Simulation summary

orthorhombic HgIBr (space group Pmmn) / r2SCAN+rVV10 / decomposition energy ΔEd (compound minus competing phases) 26 meV/atom
orthorhombic CrBaTe2 (space group Cmcm) / r2SCAN+rVV10 / decomposition energy ΔEd (compound minus competing phases) 112 meV/atom